DD-PBE0 on HSE06 geometries gives vanadium replacing Ti in rutile TiO2 (space group No. 136) (charge -1, spin 1, about D2h symmetry, nucleus: Ti with 6 O at 1.92 to 2.02 Å, 3.54 Å from the atom with the most spin, mean of 4 alike) (remark: not checked against measurements) an e²qQ/h of ⁴⁷Ti of -13.5 MHz.